the reaction SiH2I2* → SiH2I* + I* on Si-terminated tetragonal MoSi2(112) precovered with 16.9 Si per nm², 1.24 nm² cell by rev-vdW-DF2 (remark: this method missed its lab check on clean surfaces' barriers; the surface itself rearranges; the layer rearranges into a lower form than its reference; the layer has a lower arrangement that the search missed; counts from the reactant's rearranged layer) => E$_{TS}$ − E$_{IS}$, with the adsorbed reactant as initial state 0.19 eV, E$_{TS}$ − E(separately adsorbed products) 1.63 eV
amorphous Si3N4 with 4.3 NH2 and 4.3 NH per nm², carrying the product of N-H* + Ru(EtCp)2 → N-Ru(EtCp)* + EtCpH, reaction Ru(EtCp)* + H2 → RuH(EtCp)* + H* (with that H on an atom that held the fragment), A = 1.16 nm² per cell by r2SCAN+rVV10 (remark: its edge-sharing tetrahedra may be unusually reactive; one patch of a glass that a learned potential made; the precursor's own reaction is doubtful; the reference surface relaxed to a lower form; the slab has a lower form) => length of the H-N bond created by the reaction, measured in the product 1.02 Å, length of the Ru-H bond created by the reaction, measured in the product 1.66 Å
the reaction CH2CHC* + O* → CHCHC* + OH* on Ir(211) by harmonic transition-state theory on RPBE//rev-vdW-DF2 => log₁₀(k$_{1}$/s⁻¹), forward step, per site with θ = 1 for each adsorbed reactant, T = 200 °C -2.6, log₁₀(k$_{1}$/s⁻¹), forward step, per site with θ = 1 for each adsorbed reactant, T = 300 °C 0.2, log₁₀(k$_{1}$/s⁻¹), forward step, per site with θ = 1 for each adsorbed reactant, T = 400 °C 2.2, log10 of the reverse rate coefficient in s⁻¹ per surface site at 300 °C, for unit coverages of the reacting species -2.5
reaction Mo((CH3)3CN)2(N(CH3)2)2* → Mo((CH3)3CN)2(CH3NCH2)(N(CH3)2)* + H* on Mo(110) precovered with 4.6 O per nm², in-plane cell area 1.75 nm² by harmonic transition-state theory on optB88-vdW//rev-vdW-DF2 (remark: the same calculation in rev-vdW-DF2 missed its lab check on clean surfaces' barriers; may be too fast, as any rise to the separated fragments isn't counted) => lg(k$_{fwd}$/s⁻¹) at 200 °C 8.6, lg(k$_{fwd}$/s⁻¹) at 300 °C 9.3, lg(k$_{fwd}$/s⁻¹) at 400 °C 9.8, log10 of the reactive sticking coefficient at 300 °C, neglecting site blocking by the layer 0.0
amorphous InGaZnO_x (In/Ga/Zn molar ratio 2/1/3), In atom (bonded to 6 O; to 5 O without the defect; 3.81 Å from the defect) at an O vacancy holding one H (charge -1; as H on metal; the missing O was bonded to 1 In, 2 Ga and 1 Zn; nearest metals Ga at 1.3 Å, In at 1.7 Å, Zn at 2.7 Å, Ga at 3.1 Å and Zn at 3.3 Å) by LAK on r2SCAN geometries (remark: such values missed their lab check, which had only other elements; a learned potential made the glass; metals trap two of the electrons, and in HSE06 such forms are almost never as stable as charge +1) => C_Q(¹¹⁵In) 170 MHz
Cl_i defect in amorphous In-Ga oxide, cation ratio In:Ga = 2:1, mean across sites, E$_{F}$ at CBM, reservoir ½Cl$_{2}$ by HISS (remark: a learned potential made the glass; not checked against measurements) => E$_{f}$ (q = -1) -1.02 eV
bare Cu(111) surface, reaction HfCl4 → HfCl3* + Cl* at a full inhibitor layer of CF3COOH (bound by CF3COOH → C2O2F3* + ½ H2; 6.1 per nm²), less one molecule per cell,, A = 1.48 nm² per cell by r2SCAN+rVV10 (remark: the inhibitors move aside, over an unknown barrier) => Hf–Cl distance of the forming or breaking bond in the activated complex 3.29 Å, Cl–Cu distance of the forming or breaking bond in the activated complex 3.07 Å
wurtzite AlN, B$_\text{Al}$-v$_\text{Al}$ complex, charge state 0, total spin 3/2, approximate point group C1 by HSE06 hybrid DFT => sum of Al atomic spin populations 0.01 electrons, sum of B atomic spin populations -0.01 electrons, sum of N atomic spin populations 3.00 electrons
clean (110) surface of RuAl, surface Ru atom (bonded to 6 Al and 4 Ru, and to Si of the adsorbate; 0.1 Å above the adsorbate-free surface's top heavy atom) beside intact adsorbed SiH3, at a coverage of 1.00/nm² by r2SCAN+rVV10 (remark: partly dissociated, with a bond stretched by over 18%; at best metastable, as a reacted form is lower) => distance from Ru to its nearest bonded Al neighbour 2.53 Å, longest Ru-Al bond distance 2.66 Å, Ru-Ru bond length (min) 2.88 Å, maximum Ru–Ru bond length 3.18 Å, Ru–Si(ads) bond length 2.58 Å
elementary step CH$_{2}$CHC(CCH)CHC* + O* → CHCHC(CCH)CHC* + OH* on Ru(10$\bar{1}$5) by rev-vdW-DF2 => r(C···H) of the scissile bond in the transition structure 1.53 Å, hydrogen-oxygen distance in the activated complex (bond being formed) 1.27 Å, magnitude of the TS imaginary frequency with the slab atoms held fixed 1656 cm-1, Q$_{ads}$^TS (Bader, net) -2.11 e, ΔE$_{ZPE}$‡ for the forward reaction -0.17 eV
CaSi$_{2}$ (space group R$\bar{3}$m), 0.2 at.% Ca-rich by r2SCAN + transition-state theory with r2SCAN vibrations (remark: this method missed its lab check on diffusion in compounds; a lower path may exist) => activation energy for net-transport (non-tracer) diffusion of Ca in the basal plane at 300 °C 2.64 eV, log10 D of Ca (D in cm²/s, net transport, not tracer) at 100 °C, perpendicular to the c axis -39.6, log10 D of Ca (D in cm²/s, net transport, not tracer) at 300 °C, perpendicular to the c axis -27.1, log10 D of Ca (D in cm²/s, net transport, not tracer) at 400 °C, perpendicular to the c axis -23.5, frequency factor D$_{0}$ for net calcium transport perpendicular to the c axis (not tracer diffusion) 0.0001 cm²/s, activation volume for net-transport (non-tracer) diffusion of Ca in the basal plane -0.03 atomic volumes
gas-phase dissociative electron attachment e⁻ + AlEt2Cl → AlEtCl⁻ + C2H5 by B2GP-PLYP-D3(BJ)//ωB97X-D3(BJ) (remark: not checked against measurements) => reaction threshold energy from thermochemistry at 0 K 1.73 eV
alpha-quartz SiO2 (space group P3221), vacancy of O next to a vacancy of Si, charge +1, spin 1/2, about C1 symmetry, nucleus: Si with 4 O at 1.60 to 1.64 Å, 4.33 Å from the atom with the most spin by HSE06 hybrid DFT (remark: this charge is never the stable one) => site spin magnetisation (Voronoi-cell integration) 0.000 electrons
InGaZnO$_{4}$ in the amorphous phase, Zn atom (bonded to 5 O; to 4 O without the defect; 3.90 Å from the defect) at interstitial H (charge -1; as a hydroxyl; nearest metals Zn at 2.4 Å, Zn at 2.6 Å, In at 2.8 Å, In at 2.8 Å and In at 2.9 Å) by LAK on r2SCAN geometries (remark: such values missed their lab check; a learned potential made the glass; it may ionize in a larger cell; metals trap two of the electrons, and in HSE06 such forms are almost never as stable as charge +1) => zinc-67 quadrupolar coupling C_Q -20.7 MHz
amorphous InGaZnO_x (In/Ga/Zn molar ratio 1/2/1), O atom (bonded to 2 Ga and 1 Zn at 1.80 to 1.94 Å), defect-free quenched configuration #2 by r2SCAN with semicore states (remark: such values missed their lab check; a learned potential made the glass) => NQCC C_Q for ¹⁷O 5.04 MHz
alpha-Al$_{2}$O$_{3}$, H$_\text{i}$-H$_\text{i}$ complex, charge -1, spin 1/2, about C1 symmetry, nucleus: O with 4 Al at 1.86 to 1.99 Å and 1 H at 2.02 Å, 2.02 Å from the atom with the most spin by HSE06 hybrid DFT (remark: this charge is never the stable one) => isotropic ¹⁷O HFCC -39.5 MHz, b(¹⁷O) in A∥ = a + 2b -9.49 MHz, e²qQ/h for ¹⁷O 2.24 MHz, η 0.60, site spin magnetisation (Voronoi-cell integration) 0.051 electrons, N$_{s}$↑ − N$_{s}$↓ in the atom's PAW sphere 0.005 electrons
freestanding HfO$_{2}$ membrane with (100) faces and 6 cation layers, derived from the centrosymmetric Pbcn polymorph, 1 adsorbed H$_{2}$O per face per 30 Å² surface unit cell, indices based on a 4.9 × 5.7 × 5.2 Å unit cell by one-shot HSE06 on r2SCAN+rVV10 orbitals and geometries (remark: not checked against measurements; sensitive to the arrangement of H; the k-mesh can miss a band edge) => depth of the bulk conduction band minimum below the mean vacuum level of the two faces 1.67 eV
BH$_{2}$F/Rh(211) adsorption system by r2SCAN+rVV10//rev-vdW-DF2 (remark: the same calculation in rev-vdW-DF2 missed its lab check on binding energies; some starts fell apart, so it may be short-lived; the slab's lower magnetic state isn't used) => G$_{ads}$ (harmonic), 10 Pa, 200 °C -1.31 eV, G$_{ads}$ (harmonic), 10 Pa, 300 °C -1.06 eV, G$_{ads}$ (harmonic), 10 Pa, 400 °C -0.83 eV
the gas-phase dissociative electron attachment e⁻ + GeF(OH)2 → GeF(OH) + OH⁻ by ωB97M-V//ωB97X-D3(BJ) (remark: not checked against measurements) => reaction threshold energy from thermochemistry at 0 K 0.18 eV
gas-phase reaction TiCl3(StBu) → TiCl3(SH) + Me2C=CH2 by ωB97M-V (remark: not checked against measurements; a lower saddle may have been missed) => Δ‡H at 298 K (one step) 144.0 kJ/mol, single-step barrier height in Gibbs free energy at 298 K and 1 bar 140 kJ/mol, single-step barrier height in Gibbs free energy at 500 K and 1 bar 138 kJ/mol, single-step barrier height in Gibbs free energy at 700 K and 1 bar 136 kJ/mol, ΔS‡ (298 K, 1 bar), one step 15 J/(mol K)
a-In-Ga-O (cation ratio In:Ga = 1:1), O atom (neighbours Ga at 1.89 Å (which has 5 O), In at 2.02 Å (6 O), In at 2.19 Å (5 O)), defect-free, melt-quenched sample 1, broadened by 1 eV, energy scale aligned to the experimental peak of ZnO by LAK with a full core hole on r2SCAN geometries (remark: not checked against measurements; a learned potential made the glass) => oxygen K-edge photoabsorption cross section at peak 1 of 4 1.02 Mb, σ$_{abs}$ at O K-edge peak 2 of 4 0.55 Mb, peak absorption cross section σ$_{peak}$ at the oxygen K edge (3rd peak out of 4) 0.58 Mb, cross section at the 4th of 4 maxima in the O K-edge XANES 0.64 Mb
CuAl$_{2}$ (space group I4/mcm), Al lattice sites left vacant at random, 9% of Al sites, equivalent to 6.2 per 100 total lattice sites by DFT (PBEsol) => volumetric mass density 4.40 g/cm3, ΔV/V$_{0}$ vs. the defect-free crystal with equal site count (uncertainty ≥ 0.5 percentage points) -2.4 %
tetragonal Hf$_{0.5}$Zr$_{0.5}$O$_{2}$:Lu,Ta (P42/nmc, 3.12% Lu and 3.12% Ta relative to all cations), cell and ions relaxed to zero stress, single Hf$_{15}$Zr$_{15}$LuTaO$_{64}$ SQS cell by r2SCAN+rVV10 => mean Born effective charge on Lu atoms 3.94 e, mean Born effective charge on Hf atoms 5.33 e, mean Born effective charge on Zr atoms 5.41 e, mean Born effective charge on Ta atoms 6.15 e, mean Born effective charge on O atoms -2.67 e
Ni$_{2}$Si(100) (δ phase, Ni termination) with As on one top-plane Ni site, lattice constants ordered b < a < c by RPBE on rescaled rev-vdW-DF2 geometries (remark: the same calculation in rev-vdW-DF2 missed its lab check on pure metals; the clean slab may be magnetic; metastable, as the impurity lies lower away from the site) => formation energy of substitutional As on the Ni site relative to AsH$_{3}$(g) − 3/2 H$_{2}$(g) and ferromagnetic Ni(s) -0.58 eV
the gas-phase dissociation MoCp2⁺ → MoCp + Cp⁺ by ωB97M-V//ωB97X-D3(BJ) (remark: not checked against measurements) => 0 K dissociation energy 7.89 eV
Hf$_{4}$CuSi$_{4}$ (space group C2/m), r2SCAN-relaxed structure, b < c < a by PBEsol + Boltzmann transport with a constant mean free path (remark: the same calculation in r2SCAN missed its lab check) => apparent Hall density at T = 295 K based on the magnitude of the average R$_{H}$ 0.964 ×10²² cm⁻³, Hall mobility at 295 K divided by the mean free path in nm 3.05 cm2/V·s
3C-GaP, Ge$_\text{P}$, minimum-energy configuration at every charge state by HSE06 hybrid DFT (remark: not checked against measurements) => relaxation volume in charge state 0 6.8 Å3, dE_f/dε for biaxial strain in the (001) plane, tension positive, q = 0 -43 meV/%, minimum ∂E$_{form}$/∂ε over orientations, uniaxial tension along [110] with lateral relaxation, charge state 0 -40 meV/%, strain sensitivity of the defect formation energy under [110] uniaxial tensile stress, signed maximum over orientations (q = 0) -1 meV/%
SrAu$_{2}$Ge$_{2}$ (space group I4/mmm), geometry optimized at the r²SCAN level by LAK => areal ballistic conductance for transport normal to the (001) plane 0.615 ×10¹⁵ S/m², areal ballistic conductance for transport normal to the (100) plane 0.481 ×10¹⁵ S/m², areal ballistic conductance for transport normal to the (110) plane 0.463 ×10¹⁵ S/m², areal ballistic conductance for transport normal to the (101) plane 0.501 ×10¹⁵ S/m², areal ballistic conductance for transport normal to the (111) plane 0.480 ×10¹⁵ S/m²
diamond cubic Si (space group Fd$\bar{3}$m), Au$_\text{i}$, μ$_{tot}$(q = +1) = 0 μB, μ$_{tot}$(q = 0) = 1 μB by r2SCAN meta-GGA (remark: one charge is never the lowest (negative U); such energies were too low in their lab check) => vertical defect-to-conduction-band transition energy, initial charge 0 0.29 eV, E$_{em}$ for hole capture at q = 0 (vertical, if radiative) 0.49 eV
MgO:Be (rock salt, 1 Be_Mg in 16 f.u.), (001)-oriented film under +1% biaxial strain, monoclinic Cm phase, pseudocubic axes with a ≤ b by PBEsol on r2SCAN+rVV10 geometries (remark: not checked against measurements) => mean Born effective charge Z*$_{aa}$ of O -1.97 e, ⟨Z*$_{bb}$⟩ of O -1.97 e, average Born effective charge of O along the c axis -1.96 e
CCC* → C2* + C* on Co/Si-terminated CoSi(100) by harmonic transition-state theory on RPBE//rev-vdW-DF2 (remark: the surface itself rearranges) => log10 of the reverse rate coefficient in s⁻¹ per surface site at 300 °C, for unit coverages of the reacting species 8.8
3C-SiC, Mo$_\text{C}$ by r2SCAN with HSE06 band edges => 0–0 transition energy for hole capture starting from charge state +1 1.34 eV, reorganization energy for hole capture by the q = +1 defect 0.33 eV, average phonon energy for hole capture in charge state +1 69 meV, Huang–Rhys factor (lower bound) for hole capture in the +1 charge state 4.7, classical hole capture barrier from the configuration coordinate diagram (initial charge +1) 0.77 eV, full width at half maximum of the emission band at 300 K for hole capture at charge +1 0.38 eV